## MnFe3 in C2/m
LDA results
a-axis length: 7.954 Å
cell length b: 2.396 Å
c-axis length: 4.152 Å
ρ: 9.485 g/cc
average nearest-neighbor distance: 2.392 Å
β (conventional cell): 100.0 degrees